Q: What does r2SCAN-D4/SMD//B3LYP-D4 with no outer waters give for the aqueous equilibrium [Ga(H2O)6]³⁺ + C2H3N ⇌ [Ga(C2H3N)(H2O)5]³⁺ + H2O (ligand, in any protonation state: acetonitrile) (remark: the same calculation in ωB97M-V/SMD missed its lab check; the method's mean absolute error on like measurements is 8.8 log units)?
A: The log10 of the binding constant at 25 °C is -2.3.

Q: What does r2SCAN+rVV10 on rescaled rev-vdW-DF2 geometries give for a single Ag-for-Ni substitution 0.7 Å under the terminating Si plane of NiSi2(111) (structural relaxation displaces silver from the site) (remark: the same calculation in rev-vdW-DF2 missed its lab check on pure metals)?
A: The substitution energy (Ag taken from solid Ag, Ni returned to ferromagnetic solid Ni) is 2.56 eV.

Q: What does HSE06-D3(BJ)//r2SCAN+rVV10 give for the reaction SiH3CH3(g) → SiH2CH3* + H* (dissociative adsorption) at the two atoms of one dimer (bare Ge and bare Ge) on bare silicon (001) wafer surface, 2×1 reconstructed (in-plane supercell area 2.36 nm²) (remark: r2SCAN+rVV10 missed its lab check on barriers)?
A: The activation barrier (from the adsorbed state) is 0.62 eV, the transition-state energy (relative to the separated reactants) is 0.00 eV and the reverse barrier is 1.82 eV.

Q: What does harmonic transition-state theory on r2SCAN+rVV10//rev-vdW-DF2 give for MoCl4* + B* → MoCl3* + BCl* on Mo(110) (remark: the same calculation in rev-vdW-DF2 missed its lab check on barriers; further bonds break past the saddle)?
A: The log10 of the forward rate constant in s⁻¹ (200 °C, per site at unit coverages) is 1.6, the log10 of the forward rate constant in s⁻¹ (300 °C, per site at unit coverages) is 3.6, the log10 of the forward rate constant in s⁻¹ (400 °C, per site at unit coverages) is 5.0 and the log10 of the backward rate constant in s⁻¹ (300 °C, per site at unit coverages) is 12.5.